Calculated properties

Formula; Case; Method; Remark; Result
atomic N adsorbed on Al-terminated D023-ZrAl3(110); -; rev-vdW-DF2; -; "closest N(ads)–Al(surf) contact 1.79 angstrom; closest N(ads)–Zr(surf) contact 2.42 angstrom"
NO adsorbed on Al-terminated Ni2Al3(10-11); -; rev-vdW-DF2; -; "closest N(ads)–Al(surf) contact 1.85 angstrom; closest O(ads)–Al(surf) contact 1.86 angstrom; N–O bond distance in the adsorbate 1.54 angstrom"
Zr(N(CH3)2)4 on a clean Al(111) slab; associative (non-dissociative) adsorption at 0.91 nm⁻²; rev-vdW-DF2; -; shortest bond length between an N atom of the adsorbate and an Al atom of the surface 1.98 angstrom
Al(CH3CH(CH2)CH3)2(Me-amd) adsorbed on Al/Cu-terminated η2-CuAl(001) (axes b < c < a); Me-amd: N,N'-dimethylacetamidinate; rev-vdW-DF2; some starts fell apart, so it may be short-lived; "closest N(ads)–Al(surf) contact 2.00 angstrom; closest C(ads)–Al(surf) contact 2.07 angstrom; longest Al-C bond length in the adsorbate 2.50 angstrom; length of the longest C-C bond within the adsorbed species 1.54 angstrom; longest Al-N bond length in the adsorbate 2.01 angstrom; longest C-N bond length in the adsorbate 1.55 angstrom"